Computed values

## 4H-SiC, doped with 10^20.3 cm⁻³ Al, grown at 2200 °C with anion share 0.8
VASP (PBEsol with hybrid band edges) results
log10 of the hole concentration in cm⁻³: 17.85
log₁₀ solid solubility (cm⁻³): 20.33
supersaturation (μ − μ_sat): -0.0212 eV

## ZnTe doped to 10^17 atoms/cm³ with phosphorus and to 10^17.5 atoms/cm³ with sulfur (grown at 900 °C, anion share 0.2)
Our DFT code (r2SCAN) results
log10 of the hole concentration in cm⁻³: 17.80
log10 of the compensating charge density in cm⁻³: 12.03
supersaturation (μ − μ_sat): -0.825 eV

## GaSb, doped with 10^18.15 cm⁻³ Zn, grown at 700 °C with anion share 0.45
VASP (PBEsol) results
log10 of the hole concentration in cm⁻³: 19.58
acceptor ionisation energy: 0.0105 eV
log10 of the compensating charge density in cm⁻³: 15.07
supersaturation (μ − μ_sat): -0.897 eV

## SnSe doped to 10^20 atoms/cm³ with sodium and to 10^19.4 atoms/cm³ with lead (grown at 700 °C, anion share 1)
HSE (33% exact exchange) defect energies in mass action results
log10 of the hole concentration in cm⁻³: 20.04
log10 of the compensating charge density in cm⁻³: 17.03
supersaturation (μ − μ_sat): -0.0444 eV

## crystal of WS2 grown at anion share 0.8 and a temperature of 1100 °C, with niobium doping of 10^20.6 per cm³
HSE06 defect energies with mass action results
log10 of the hole concentration in cm⁻³: 20.60
supersaturation (μ − μ_sat): -0.0411 eV

## GaAs, doped with 10^17.2 cm⁻³ Be, grown at 575 °C with anion share 0.5 and 10^−1 bar of hydrogen, annealed at 450 °C
VASP (PBEsol with hybrid band edges) results
log10 of the hole concentration in cm⁻³: 17.17
log10 of the compensating charge density in cm⁻³: 12.04
supersaturation (μ − μ_sat): -0.778 eV

## crystal of SnS grown at anion share 1 and a temperature of 390 °C, with sodium doping of 10^19.11 per cm³
Our DFT code (r2SCAN) results
log10 of the hole concentration in cm⁻³: 19.78
acceptor ionisation energy: 0.00141 eV
supersaturation (μ − μ_sat): -0.271 eV

## Ga-doped Si with a doping level of 10^19.43 cm⁻³ and a growth temperature of 1100 °C
Our DFT code (r2SCAN) results
log10 of the hole concentration in cm⁻³: 19.43
log₁₀ solid solubility (cm⁻³): 20.39
supersaturation (μ − μ_sat): -0.422 eV

## Ga-doped Ge with a doping level of 10^20.55 cm⁻³ and a growth temperature of 900 °C
HSE (25% exact exchange in Si, 33% in Ge) defect energies with mass action results
log10 of the hole concentration in cm⁻³: 20.55